{"compound": "CH3OH adsorbed on Ru(0001) precovered with 9.8 CO per nm²", "system": "1.02 nm² cell", "method": "rev-vdW-DF2", "shortest O–Ru bond length between adsorbate and surface [Å]": 2.22, "longest carbon-hydrogen bond length in the adsorbate [Å]": 1.10, "C–O bond distance in the adsorbate [Å]": 1.45, "O–H bond distance in the adsorbate [Å]": 0.98}